Q: What does PBEsol give for monoclinic Mg₅ZnS₂Se₃Te (space group Pm, #6)?
A: The formation energy from the elements is -1.09 eV/atom.